With PBE0-D3(BJ), we obtain for the gas-phase reaction Pt(MeCp)(CH3)3 → Pt(MeCp)(CH3) + C2H6 a TS imaginary mode frequency (absolute value) of 561 1/cm, a shortest Pt-C distance in the transition state (breaking bond) of 2.192 Å, a longest Pt-C distance in the transition state (breaking bond) of 2.238 Å and a C···C distance in the TS, forming bond of 1.862 Å. Calculations on CH$_{2}$C(CH)CH$_{2}$* → CH$_{2}$CCH$_{2}$* + CH* on Si-terminated tetragonal WSi$_{2}$(112) with rev-vdW-DF2 (remark: the barrier may be too low, as DFT didn't follow the whole path) yield a d$_{TS}$(C–C) of the breaking bond of 2.22 Å, a ν$_{imag}$ of the transition state (magnitude, slab frozen) of 115 1/cm, a net Bader charge of the adsorbate at the transition state of -2.95 e and an E$_{ZPE}$(TS) − E$_{ZPE}$(IS) of -0.11 eV. Calculations on the reaction TiF* + H* → Ti* + HF* on Al-terminated Al3Ti(110) with harmonic transition-state theory on r2SCAN+rVV10//rev-vdW-DF2 (remark: the same calculation in rev-vdW-DF2 missed its lab check on barriers) yield a log10 of the reverse rate constant in s⁻¹ at 300 °C, per site at unit coverages of 11.2. With DFT (r2SCAN), we obtain for LaPdP (space group P63/mmc) (r2SCAN structure) a Fermi velocity averaged over the Fermi surface of 4.47 ×10⁵ m/s. With a collision-limit estimate on PBE0-D3(BJ), we obtain for the gas-phase reaction Ti(NEt2)(OMe)3 → Ti(NEt2)(OMe)2 + OMe (remark: not checked against measurements) an upper-bound log10 k(p→∞) at 200 °C, with k in s⁻¹ of -22.9, an upper-bound log10 k(p→∞) at 300 °C, with k in s⁻¹ of -15.5 and an upper-bound log10 k(p→∞) at 400 °C, with k in s⁻¹ of -10.3. With transition-state theory on rev-vdW-DF2//r2SCAN+rVV10, we obtain for HfI4 adsorbed on a full inhibitor layer of acetylacetone (enol) (bound by Hacac + OH* → C5H7O2* + H2O; 3.3 per nm²) on amorphous HfO$_{2}$ with 6.7×10¹⁴ OH/cm² (lateral cell area 1.19 nm², under 10 Pa of gas) (remark: not checked against measurements; one patch of a glass that a learned potential made; the adsorbed precursor has a lower state, perhaps behind a barrier; with estimated vibrations) a log10 of the equilibrium fractional coverage of the molecular (non-dissociated) precursor state at 250 °C, ignoring its reactions of -10.2. Calculations on SiCH₂CHCH₂ adsorbate on Ni-terminated δ-Ni₂Si(100) (lattice axes b < a < c) with optB88-vdW//rev-vdW-DF2 (remark: the same calculation in rev-vdW-DF2 missed its lab check) yield a formation energy referenced to gas-phase CH$_{4}$, SiH$_{4}$ and H$_{2}$ of 1.31 eV. Calculations on the reaction [C3H8N]* + HfCl4 → Cl* + [C3H8N]HfCl3* at a full inhibitor layer of trimethylamine (bound by NMe3 → C3H8N* + ½ H2; 3.2 per nm²) on clean Ru(0001) (lateral cell area 1.57 nm², under 10 Pa of gas) with transition-state theory on optB88-vdW//r2SCAN+rVV10 (remark: not checked against measurements; from a constrained structure, not a true saddle; the top may be a constrained point on the way into the layer; with estimated vibrations) yield a log10 of the rate constant from the adsorbed state in s⁻¹ at 250 °C of 8.9. With transition-state theory on rev-vdW-DF2//r2SCAN+rVV10 (no better than guessing on published processes), we obtain for the initial uptake of (2,4-dimethylpentadienyl)(ethylcyclopentadienyl)ruthenium after the inhibitor trimethoxy(propyl)silane (100 Pa; a full layer wherever it stays) on clean Ru(0001) vs. methylated amorphous SiO$_{2}$ as a proxy for SiOCH, with Si-CH$_{3}$ and OH densities of 2.8 and 1.4 nm⁻² (P$_{prec}$ = 10 Pa) (remark: this method missed its lab check on sticking probabilities; first steps on ideal surfaces, not a film's selectivity; one patch of a glass that a learned potential made; the limits are for a further step that takes 1 s or no time; the slab may have a lower form; this approach missed its lab check on selectivity; uptake on Ru(0001) may be too high; uptake on SiOCH may be too low) a lower bound on the uptake rate on Ru(0001) relative to that on SiOCH at 150 °C, as log10 of -7.8 and an upper bound of log_10(r_Ru(0001)/r_SiOCH), r = uptake rate, at 150 °C of -6.4. With HSE06 on r2SCAN geometries, we obtain for an In atom (bonded to 6 O; to 5 O without the defect; 2.60 Å from the defect) at an O vacancy (charge +2; the missing O was bonded to 3 In and 1 Ga; nearest metals In at 2.3 Å, In at 2.3 Å, Ga at 2.5 Å, In at 2.6 Å and In at 3.4 Å) in amorphous In-Ga-Zn oxide (In:Ga:Zn = 5:1:3) (remark: such values missed their lab check, which had only other elements; a learned potential made the glass) a QCC C_Q for In-115 of -250 MHz. Calculations on threefold-coordinated Si atom bonded to two Si and one O, close to the interface of HfO$_{2}$/SiO$_{2}$ on Si(001) (at a depth of 0.6 Å in Si, measured from interface 1 between its upper (001) face and SiO$_{2}$) with hybrid DFT (HSE06) (remark: one site in one model; one charge is only metastable; this method failed its lab check) yield a vertical charge transition level above the Si VBM (charge -1 → 0) of 0.91 eV, an ionic relaxation energy in charge state 0 after a vertical transition from charge state -1 of 0.44 eV and a ΔQ between the relaxed geometries of charge states 0 and -1 of 2.6 amu^½ Å. Calculations on (N_Se–V_Se) pair, both in one Se plane, in free-standing trigonal-prismatic (2H) monolayer MoSe$_{2}$ with r2SCAN+rVV10 (remark: such values missed their lab check) yield a trap level E$_{t}$ − E$_{v}$ (0/+1) of -0.18 eV, a donor ionization energy (0/+1) of 1.75 eV, a defect level ε(+1/0) with respect to the vacuum level of -5.76 eV, an acceptor ionization energy (-1/0) of 0.69 eV, a trap depth E$_{c}$ − E$_{t}$ (-1/0) of 0.88 eV and a defect level ε(0/-1) with respect to the vacuum level of -4.89 eV. With r2SCAN with semicore states, we obtain for an O atom (bonded to 4 In and 1 Ga at 1.93 to 2.49 Å) in non-crystalline In–Ga–Zn oxide with [In]:[Ga]:[Zn] = 2:2:1 (pristine, quenched model 2) (remark: such values missed their lab check; a learned potential made the glass) an oxygen-17 quadrupolar coupling C_Q of 1.68 MHz. With PBEsol + Boltzmann transport with a constant relaxation time, we obtain for cubic HfRh (space group Pm$\bar{3}$m, cubic) (geometry optimized at the r²SCAN level) (remark: the same calculation in r2SCAN missed its lab check on Hall coefficients for a constant mean free path; the lattice has imaginary phonons at 295 K in one or more functionals) a low-field ordinary Hall constant at 295 K (positive if hole-like) of -0.809 ×10⁻¹⁰ m³/C. With r2SCAN on r2SCAN+rVV10 geometries, we obtain for a C atom (bonded to 2 H, C and Ru; one of 2 alike) of gaseous (2,4-dimethylpentadienyl)(ethylcyclopentadienyl)ruthenium (Ru(EtCp)(dmpd)) (single molecule in vacuum) a Bader atomic charge q(C) in the electronic ground state of -0.09 e and a q$_{Bader}$(C) with the core hole (hole charge included) of -1.17 e. Calculations on an isolated system of one neutral sulfur atom and one neutral tungsten atom (lowest-lying state found, central collision (b = 0), energy in the centre-of-mass frame) with scalar-relativistic Hartree-Fock (remark: not checked against measurements) yield a distance of closest approach at 1000 eV of 0.581 Å and a distance of closest approach at 3000 eV of 0.4104 Å. With DFT (r2SCAN), we obtain for a nitrogen–hydrogen defect pair (N$_\text{i}$–H$_\text{i}$) in hexagonal GaN (charge 0, atom: Ga with 4 N at 1.86 to 1.94 Å, 2.8 Å from the defect) a ground-state q$_{Bader}$(Ga) of 1.62 e and a shift in the QTAIM atomic charge of Ga from its value in the defect-free crystal of 0.01 e. Calculations on chlorine diffusing interstitially in cubic Pt (space group Fm$\bar{3}$m, cubic) (P_HCl = P_H$_{2}$ = 1 bar, hypothetical dilute solution with compound formation suppressed) with r2SCAN + harmonic transition-state theory (remark: not checked against measurements; run without spin, though r2SCAN would give the crystal moments; the small cell strains the interstitial, raising its energy; the small cell strains the saddle, raising its energy) yield a log10 permeability in atoms/(m·s) at 100 °C of -80.7, a log10 permeability in atoms/(m·s) at 400 °C of -37.0 and a log10 permeability in atoms/(m·s) at 800 °C of -16.7. Calculations on an O atom (bonded to 3 In and 1 Zn; 3.77 Å from the defect) at interstitial H (charge -1; as a hydroxyl; nearest metals Zn at 2.3 Å, In at 2.5 Å, In at 2.6 Å, In at 2.8 Å and In at 2.8 Å) in In-Zn-O in the amorphous phase (In:Zn at. ratio 1:1) with HSE06 on r2SCAN geometries (remark: such values missed their lab check; a learned potential made the glass; metals trap two of the electrons, and in HSE06 such forms are almost never as stable as charge +1; includes a lasting rearrangement of the glass; the sign means little, as η is near 1) yield an oxygen-17 quadrupolar coupling C_Q of 1.45 MHz. With r2SCAN+rVV10, we obtain for the reaction In(C2H5)* + 2 F* → In vacancy + InF2(C2H5)(g) at a top In atom (originally bonded to 3 O and 3 F) on fluorinated bixbyite In2O3(111), with 3.4 F per nm² (1.78 nm² cell) (remark: not checked against measurements; a state may be metastable) a desorption energy of the volatile etch product of 5.02 eV. With binary-encounter-Bethe (BEB) theory on Hartree-Fock orbitals with an ωB97M-V threshold, we obtain for gaseous BaMe (name: methylbarium) (remark: not checked against measurements; too low, as an outer core shell is left out) a 50 eV total electron ionisation (EI) cross-section of 10.7 Å², a 70 eV total electron ionisation (EI) cross-section of 9.84 Å², a 100 eV total electron ionisation (EI) cross-section of 8.59 Å², a 200 eV total electron ionisation (EI) cross-section of 5.93 Å², a 500 eV total electron ionisation (EI) cross-section of 3.15 Å² and a 1000 eV total electron ionisation (EI) cross-section of 1.84 Å². Calculations on the reactant complex of the gas-phase protolysis Al(CH3CH(CH3)O)(CH3)2 + HCOOH → Al(CH3CH(CH3)O)(HCOO)(CH3) + CH4 (2S+1 = 1) with PBE0-D3(BJ)//ωB97X-D3(BJ) (remark: not checked against measurements) yield a 298 K enthalpy referenced to the isolated reactants of -74.5 kJ/mol. With PBEsol on r2SCAN geometries, we obtain for silicon diffusing interstitially in hexagonal NNb (space group P$\bar{6}$m2, hexagonal) (remark: not checked against measurements) a barrier to migration parallel to the (001) plane of 1.90 eV, an upper-bound activation energy for migration in three dimensions of 2.95 eV and a transition-state solution energy of Si, highest saddle, vs. elemental bulk Si of 10.01 eV. Calculations on aqueous Si–O bond cleavage by H2O, assisted by H$_{3}$PO$_{4}$, in the low-k organosilicate model cluster Si(OSiH$_{3}$)(CH$_{3}$)$_{2}$-OSiH$_{3}$ (3 additional explicit water molecules, 1 M etchant, direct pathway without adduct formation) with ωB97M-V/C-PCM//B3LYP-D4 (remark: this method missed its lab check; the change with temperature is unreliable) yield a base-10 logarithm of the per-bond Eyring rate in s⁻¹ at 80 °C and an etchant concentration of 1 mol L⁻¹ of -5.5 and a base-10 logarithm of the per-bond Eyring rate in s⁻¹ at 160 °C and an etchant concentration of 1 mol L⁻¹ of -4.0. Calculations on the reaction O-H* + HfCl4 → O-HfCl3* + HCl at a full inhibitor layer of aniline (bound by aniline + OH* → C6H6N* + H2O; 3.9 per nm²), less one molecule per cell, on amorphous Ta$_{2}$O$_{5}$ with 4.7×10¹⁴ OH/cm² (lateral cell area 1.27 nm², under 10 Pa of gas) with transition-state theory on optB88-vdW//r2SCAN+rVV10 (remark: not checked against measurements; one patch of a glass that a learned potential made; the slab has a lower form; with estimated vibrations) yield a log10 of net reaction events per site per second at 150 °C, disregarding competing reactions of 2.9, a log10 of net reaction events per site per second at 250 °C, disregarding competing reactions of 2.4 and a log10 of net reaction events per site per second at 350 °C, disregarding competing reactions of 1.9. Calculations on the reaction O(surface) + F2(g) → 2 F(surface) + 1/2 O2(g) on F-substituted anatase TiO$_{2}$(101), with 2.6 O/nm² of the initially bare surface replaced by 2 F per O (1.16 nm² surface cell) with HSE06//r2SCAN+rVV10 (remark: not checked against measurements) yield an average reaction energy from zero to this coverage of -4.52 eV. Calculations on an O atom (bonded to 2 Si at 1.59 to 1.61 Å with an angle of 134°; 5.6 Å into the amorphous SiO2 from the interface) in a stack of amorphous SiO2 on amorphous InGaZnO4 with r2SCAN ΔSCF on HSE06 geometries (remark: atoms' shifts narrowly missed their lab check; one small model of the interface; includes this model's interface dipole) yield an O 1s BE shift (reference: mean peak position inside the amorphous InGaZnO$_{4}$ film) of 1.51 eV. With r2SCAN+rVV10, we obtain for one Xe atom in densified form of amorphous SiO$_{2}$ (most stable site in a single supercell, center 2.95 Å from the nearest unperturbed host atom, shortest guest–host distance d(Xe–O) = 3.15 Å) (remark: not checked against measurements; the glass is a bond-switching model) a binding energy of the dissolved species in the host (free gas as zero, negative if bound) of -0.02 eV and a vibrational zero-point contribution to the solution energy E$_{sol}$ of 0.01 eV. Calculations on acetic acid adsorbed on hydroxylated ZrO$_{2}$($\bar{1}$11) in the monoclinic phase, with 4.5 bridging OH/nm² (1.33 nm² supercell) with r2SCAN+rVV10 (remark: not checked against measurements; includes a rearrangement of the surface) yield a non-dissociative adsorption energy (negative if bound) of -1.53 eV. With DFT (r2SCAN), we obtain for C at the grain boundary of a Σ7 (321)[$\bar{1}$11] symmetric tilt bicrystal of bcc Mo (interstitial site, solute coverage 2.69 atoms/nm²) (remark: the solute changed the boundary's structure) a smallest distance between an carbon atom and any molybdenum atom of 2.13 Å, a net Bader charge of the C solute atom of -1.48 e and a Δδ$_{n}$ (normal expansion, relative to clean GB) of 0.07 Å. With r2SCAN + a Boltzmann size-effect model, we obtain for beta1-PdZn (single-crystalline, (100) top surface, in-plane current with I ⟂ [010], specularity parameter p = 0 at all surfaces) (remark: not checked against measurements; its bulk resistivity comes from a calculation that missed its lab check) a resistivity of a 5 nm wide square wire at 295 K of 17.6 μΩ-cm, a resistivity of a 10 nm wide square wire at 295 K of 10.3 μΩ-cm and a resistivity of a 20 nm wide square wire at 295 K of 6.55 μΩ-cm. Calculations on the etch step (*Si)SiCl3 + HCl(g) → *SiH + SiCl4(g) (HCl breaking the last Si-Si back bond; once the site has reacted with 2 HCl) on Cl-terminated Si$_{0.5}$Ge$_{0.5}$(100)-(2×1) surface with one Cl per dimer atom (1.22 nm² surface cell) with transition-state theory on rev-vdW-DF2//r2SCAN+rVV10 (remark: r2SCAN+rVV10 missed its lab check on barriers; a higher saddle may lie on the way; a lower path may exist; includes the strain of a crowded layer; one random arrangement of the alloy) yield a log10 of the rate per vacant site in s⁻¹ for barrier crossing from the gas phase, 1 Torr and 25 °C of -23.8, a log10 of the rate per vacant site in s⁻¹ for barrier crossing from the gas phase, 1 Torr and 250 °C of -12.4, a log10 of the rate per vacant site in s⁻¹ for barrier crossing from the gas phase, 1 Torr and 600 °C of -6.1 and a common logarithm of the elementary-step rate constant in s⁻¹ at 25 °C, referenced to the adsorbed state of -17.3.